| crystal | space group | functional | formation enthalpy [eV/atom] |
|---|---|---|---|
| orthorhombic Mn4Fe2SiGe5 | Immm | r2SCAN | -0.09 |